a-In-Ga-O (cation ratio In:Ga = 1:1), O atom (neighbours Ga at 1.84 Å (which has 4 O), Ga at 1.86 Å (4 O), In at 2.17 Å (5 O)), pristine, quenched model 3, 1 eV broadening, energies calibrated against the measured ZnO peak
functional: LAK with a full core hole on r2SCAN geometries
remark: such values missed their lab check; a learned potential made the glass
onset energy of the oxygen K-edge NEXAFS spectrum at the 0.25 Mb level: 532.34 eV
E_centroid (O K-edge XAS, 528–548 eV): 538.55 eV
location of the 1st of 2 maxima in the O K-edge absorption cross-section: 534.3 eV
photon energy of O K-edge absorption peak 2 of 2: 540.0 eV

gas-phase reaction ZrBr(NMe2)3 → ZrBr(NMe2)2 + NMe2
functional: ωB97M-V//PBE0-D3(BJ)
remark: not checked against measurements
BDE at 298 K: 378.3 kJ mol⁻¹
Gibbs free energy of reaction at 298 K and 1 bar: 319 kJ mol⁻¹
Gibbs free energy of reaction at 500 K and 1 bar: 278 kJ mol⁻¹
Gibbs free energy of reaction at 700 K and 1 bar: 237 kJ mol⁻¹

amorphous SiO2 surface at a coverage of 4.1 OH per nm², C atom (bonded to 3 H and Al; one of 2 alike) of intact adsorbed AlMe2(OiPr), surface coverage 0.69 nm⁻²
functional: r2SCAN ΔSCF on r2SCAN+rVV10 geometries
remark: its lab check passed, but had no case like this; one small patch, and a learned potential made the glass; the surface is metastable, as it has a lower form; at best metastable, as a reacted form is lower
C 1s binding energy (referenced to the vacuum level of the adsorbate-free surface, calibrated to one measured line): 288.90 eV

Ru (0001), bare, AlCl3 adsorbed on a full inhibitor layer of butanethiol (bound by BuSH → C4H9S* + ½ H2; 5.7 per nm²), less one molecule per cell,, in-plane cell area 1.57 nm²
functional: optB88-vdW//r2SCAN+rVV10
remark: not checked against measurements
energy of molecular adsorption, with negative values meaning bound: -2.13 eV

adsorbed MoO2F on Mo(110)
functional: detailed balance with unit sticking on optB88-vdW//rev-vdW-DF2
remark: the same calculation in rev-vdW-DF2 missed its lab check on binding energies
desorption rate constant at 200 °C, log10(k/s⁻¹): -37.4
desorption rate constant at 300 °C, log10(k/s⁻¹): -27.7
desorption rate constant at 400 °C, log10(k/s⁻¹): -21.0

α-aluminum trifluoride, F-site C
functional: DD-RSH-CAM
ZPL for capture of a valence-band hole (initial charge state 0): 8.04 eV
Franck–Condon relaxation energy on hole trapping by the 0 charge state: 3.04 eV
average phonon energy for hole capture in charge state 0: 50 meV
S (Huang–Rhys, lower bound) for h⁺ capture at q = 0: 60.3
classical barrier height E_b for nonradiative h⁺ capture at q = 0: 2.05 eV
luminescence peak if a centre of charge 0 captures a hole radiatively: 5.00 eV

gaseous Y(OMe)2⁻, singlet, anion of: dimethoxoyttrium
functional: ωB97X-D3(BJ)
central atom–ligand distance d(Y–O): 2.040 angstrom
bond angle ∠(O–Y–O): 119 °

amorphous InGaZnO4, O atom (bonded to 2 In and 1 Ga; 3.38 Å from the defect) at an O vacancy holding one H (charge -1; as H on metal; the missing O was bonded to 1 In, 1 Ga and 1 Zn; nearest metals In at 1.5 Å, Ga at 1.6 Å, Ga at 2.6 Å, Ga at 3.5 Å and Ga at 3.6 Å)
functional: r²SCAN
remark: not checked against measurements; a learned potential made the glass; the structure isn't a minimum in HSE06; metals trap two of the electrons, and in HSE06 such forms are almost never as stable as charge +1; without the cell's charged background, about 0.2 eV higher per unit of positive charge; with the core hole its sign may differ
initial-state O 1s binding energy relative to the average for oxygen in the defect-free film: -0.63 eV
initial-state chemical shift of the O 1s XPS binding energy from the same atom's defect-free value: -0.36 eV

gas-phase reaction HfCl4 + Si(OH)(NH2)3 → Hf(OSi(NH2)3)Cl3 + HCl, second reactant: a molecular model of a silanol on nitride; surface modeled: silicon nitride
functional: ωB97X-D3(BJ)
remark: another of the model's groups binds in the highest saddle, which may lie too low
molar activation entropy from infinitely separated reactants along the singlet reaction path at 1 bar and 298 K: -190.0 J/(mol K)
ZPE correction to the singlet barrier height measured from the isolated reactants: -4.4 kJ mol⁻¹

α-Al2O3 in R-3c, Bi on Al's site, neutral, averaged over directions
functional: HSE06 (partly with r2SCAN force constants) + T-matrix and Boltzmann transport
remark: the same calculation in r2SCAN missed its lab check; may not be converged in the phonon mesh
lattice contribution to the thermal conductivity at 300 K with 1 × 10¹⁷ defects per cm³: 37.3 W/m-K
phonon thermal conductivity at 300 K and a defect density of 1 × 10¹⁸ cm⁻³: 36.8 W/m-K
300 K lattice thermal conductivity at a defect density of 1E19 cm-3: 34.0 W/m-K
phononic thermal conductivity at 300 K with 1 × 10²⁰ defects per cubic centimeter: 23.4 W/m-K
κ_L at 300 K with 1 × 10²¹ defects/cm³: 8.83 W/m-K

GaN in P63mc, cleavage on the (11-20) plane, wurtzite structure, cut between atomic planes 1.59 Å apart, with Ga and N outermost on both sides
functional: r²SCAN
broken-bond density: 14.0 per nm²
longitudinal stiffness coefficient C_nnnn along the plane normal n: 358 GPa

amorphous In-Ga-Zn oxide (In:Ga:Zn = 4:2:3), In atom (bonded to 5 O at 2.06 to 2.28 Å), defect-free, quenched sample 3
functional: HSE06 on r2SCAN geometries
remark: such values missed their lab check, which had only other elements; a learned potential made the glass
¹¹⁵In NQCC (C_Q): 336 MHz

the aqueous cleavage of the Si-O bond of Si(CH3)(OH)2-OSi(OH)3 (a cluster model of a low-k organosilicate) by acid hydrolysis with H3O⁺, 3 further explicit waters, etchant at 1 mol/L, associative path
functional: ωB97M-V/SMD//B3LYP-D4
remark: this method missed its lab check; probably too high, as the hydronium must stay beside the bond
reactant-complex free energy at 25 °C, referenced to the free reactants: 26.6 kJ mol⁻¹
Gibbs free energy of the first transition state (Si-O bond formation and H transfer) relative to the separated reactants at 25 °C: 88.7 kJ mol⁻¹
ΔG(separated reactants → intermediate adduct) at 25 °C: 88.0 kJ mol⁻¹
Gibbs energy of the Si–O cleavage/H-transfer transition state TS2 at 25 °C relative to the reactants at infinite separation: 97.2 kJ mol⁻¹
ΔG of the product complex vs. separated reactants (25 °C): 49.6 kJ mol⁻¹

gas-phase dissociative ionization e⁻ + Mg(iPr-amd)2 → Mg(iPr-amd) + iPr-amd⁺ (rearranged) + 2 e⁻, iPr-amd: N,N'-diisopropylacetamidinato
functional: ωB97M-V//ωB97X-D3(BJ)
remark: not checked against measurements
reaction threshold energy from thermochemistry at 0 K: 10.19 eV

borosilicate glass (BSG) with 4 B atoms per 15 Si atoms (Si30B8O72 cell), reaction Si-O + HF → Si-F + H-O of one molecule with one Si-O bond, attack on the Si of an SiO4 unit at one 1.62 Å bond chosen for a low saddle point, leaving O shared by 2 Si with a bridging angle of 130°
functional: PBE0-D3(BJ) on r2SCAN+rVV10 geometries
remark: the glass is a bond-switching model; the attacked bond doesn't fully break
theoretical supercell bandgap at the Γ point in the transition state: 8.25 eV
theoretical Γ-point band gap of the product supercell: 8.12 eV

4H-silicon carbide in P63mc, B-vacancy pair (B_Si–V_C), C at the h site, Si at the k site, total moment 0 μB for q = +1 and 1 μB for q = 0, metastable geometry for q = +1
functional: HISS
generalised configuration coordinate offset ΔQ between the +1 and 0 charge states: 1.57 amu^½ Å
maximum ionic displacement between the +1 and 0 charge states: 0.17 angstrom

hydroxylated (-111) surface of monoclinic HfO2 with 2.3 terminal and 2.3 bridging OH groups per nm², F atom (bonded to W; F-W 1.84 Å; one of 2 alike) of intact adsorbed WF6, surface coverage 0.76 nm⁻²
functional: r2SCAN on r2SCAN+rVV10 geometries
F Bader charge (ground state): -0.56 e
net Bader charge of the core-ionized fluorine atom, core-hole charge included: 0.06 e
Bader electrons gained by the adsorbate upon core-hole creation (overestimates the charge transfer): 0.35
range of initial-state F 1s core-level shifts among like atoms (max − min): 0.16 eV

reaction C2H4* → 2 CH2* on Mo/Si-terminated tetragonal MoSi2(110)
functional: harmonic transition-state theory on optB88-vdW//rev-vdW-DF2
remark: the same calculation in rev-vdW-DF2 missed its lab check on barriers
log10 k_f(200 °C) in s⁻¹: -1.3
log10 k_f(300 °C) in s⁻¹: 1.4
log10 k_f(400 °C) in s⁻¹: 3.3
log10(k_rev/s⁻¹) at 300 °C, per site at unit coverages: 0.7
log10 of the probability of reaction per surface impingement from the gas at 300 °C: -6.1

Rh(111) surface step *Rh(acac)2 + *H → *Rh(acac) + *Hacac, Hacac: acetylacetone (enol), acac: acetylacetonate
functional: harmonic transition-state theory on rev-vdW-DF2
remark: this method missed its lab check on barriers; only an estimate, as no saddle converged
log10 of the forward reaction rate per site in s⁻¹ at unit coverages and 200 °C: -3.4
log10 of the forward reaction rate per site in s⁻¹ at unit coverages and 300 °C: -0.1
log10 of the forward reaction rate per site in s⁻¹ at unit coverages and 400 °C: 2.3
log10(k_rev/s⁻¹) at 300 °C, per site at unit coverages: 7.2

Si(100)-(2×1) with the dangling bond of every dimer atom saturated by one F, C atom (in CH3; bonded to 3 H, and to Si of the surface) of reacted AlMe2Cl (split into CH3AlClF (with F from the slab, on F) and CH3 (on Si)), surface coverage 0.85 nm⁻²
functional: PBEsol ΔSCF on r2SCAN+rVV10 geometries
remark: its lab check passed, but had no case like this; other products may be lower
C 1s binding energy (referenced to the vacuum level of the adsorbate-free surface, calibrated to one measured line): 289.95 eV

gaseous CoCp(C2H4), name: (cyclopentadienyl)(ethylene)cobalt
functional: ωB97M-V//ωB97X-D3(BJ)
remark: not checked against measurements
ionization energy without geometry relaxation: 7.35 eV
IE_ad: 6.72 eV
adiabatic electron affinity EA_ad: 0.50 eV
anion vertical detachment energy: 0.57 eV

Pt2 Te3 in R-3m, r2SCAN-optimized geometry
functional: r2SCAN + Boltzmann transport with a constant mean free path
remark: not checked against measurements; without dispersion, so weakly bound layers or chains may lie too far apart
orbital MR (B ⊥ I, Bλ = 100 T nm, three-axis average): 2.2 %
orbital MR (B ⊥ I, Bλ = 1000 T nm, three-axis average): 71 %
three-axis-averaged longitudinal orbital magnetoresistance at Bλ = 100 T·nm: 2.5 %
three-axis-averaged longitudinal orbital magnetoresistance at Bλ = 1000 T·nm: 65 %

amorphous SiO2 layer between (001)-oriented TaN electrodes with an additional 4.0 oxygen atoms per square nanometre, Ta atom (bonded to 1 O at 1.97 Å and 5 N at 2.13 to 2.40 Å; in the electrode's outer plane) in a stack
functional: PBEsol ΔSCF on r2SCAN geometries
remark: atoms' shifts narrowly missed their lab check; one small model of the interface
Ta 4f core-level shift relative to the free TaF5 molecule (solid BE from E_F, molecular BE from E_vac): -10.77 eV
Ta 4f core-level shift (CLS) with respect to the mean line inside the electrode: 0.58 eV
initial-state Ta 4f binding-energy shift with respect to the average line position in the electrode interior: 0.52 eV
final-state contribution to the Ta 4f core-level shift relative to the mean line inside the electrode: 0.06 eV

near-interfacial V_O defect with one N atom added, a-HfO2 on a-InGaZn4O7, 1.8 Å deep in a-InGaZn4O7, measured from interface 1
functional: HISS
remark: one site in one model; a metastable level in HSE06; the glass itself may hold the carrier; includes a wider rearrangement of the stack; the same calculation in HSE06 missed its lab check
(+3/+2) charge transition level above the VBM of amorphous InGaZn4O7: 2.85 eV